Computed values

We ran ωB97X-D3(BJ) on gaseous Si(NCO)⁻ (triplet, anion of: (isocyanato)silicon) and found that its Hirshfeld partial charge on silicon is -0.50 e, its Hirshfeld charge on the isocyanato ligand is -0.50 e, its spin population (Hirshfeld) of the silicon atom is 1.74 and its Hirshfeld spin population on the isocyanato ligand is 0.26.
We ran LAK on r2SCAN geometries on 4H-SiC (P63mc) with Sb on 2.08% of the C sites (1.0×10²¹ cm⁻³) (periodic array of neutral dopants, site beside 4 Si (hexagonal), at the undoped r2SCAN lattice, site symmetry 3m, no spin-orbit coupling) (remark: not checked against measurements; another form is close in energy, and other methods may prefer it) and found that its Fermi level position above the CBM (pristine host, same electron density, compensating jellium) is 0.326 eV.